Simulation summary

Formula, Symmetry, Theory, Result
orthorhombic AlGaPSb, Pmc21, PET-OMat-S (machine-learned potential), Hill-averaged shear modulus GH 34.93 GPa; Hill Young's modulus EH 87.53 GPa; Poisson's ratio (Hill) 0.253; empirically predicted hardness HV 5.274 GPa; polycrystalline longitudinal sound velocity 5.069 km s⁻¹; aggregate shear-wave velocity VS 2.915 km s⁻¹
rhombohedral Sn2RbAgO3, R-3m, DD-PBE0, lowest photon energy hν with α ≥ 10 μm⁻¹ 2.545 eV; reflectance (589 nm) 21.52 %; 589 nm refractive index 2.713; imaginary part of the refractive index at 589 nm 0.204; 193 nm refractive index 1.547; imaginary part of the refractive index at 193 nm 0.812